crystal; symmetry; case; functional; remark; result
CrWNb2N4; Amm2, no. 38; -1% biaxial strain in the (001) plane; PBEsol; -; "longest distance from N to its first shell of neighbours 2.198 Å; strain normal to the (001) plane 0.568 %"
AlGaB2N4; Cm, no. 8; -2.4% biaxial strain in the (001) plane; PBEsol; -; "longest distance from N to its first shell of neighbours 1.836 Å; strain normal to the (001) plane 1.253 %"
ordered Sn0.5Ge0.5N; Ima2, no. 46; -; PBE; -; longest distance from N to its first shell of neighbours 1.925 Å
La5N4Sb; C2/m, no. 12; -0.5% biaxial strain in the (010) plane; PBEsol; -; "longest distance from N to its first shell of neighbours 2.708 Å; strain normal to the (010) plane 0.402 %"
ordered W0.6Mo0.4N; Amm2, no. 38; -; PBEsol; -; longest distance from N to its first shell of neighbours 2.209 Å
Hf2VCN2; Immm; -1.2% biaxial strain in the (001) plane; PBE; doubtful; "longest distance from N to its first shell of neighbours 2.272 Å; strain normal to the (001) plane 0.893 %"
ordered Hf0.5Ti0.5N; Pmmn, no. 59; -1% biaxial strain in the (001) plane; PBE; -; "longest distance from N to its first shell of neighbours 2.270 Å; strain normal to the (001) plane 0.681 %"
NbTiHf2N4; Pmmm, no. 47; -2% biaxial strain in the (100) plane; PBEsol; -; "longest distance from N to its first shell of neighbours 2.245 Å; strain normal to the (100) plane 1.614 %"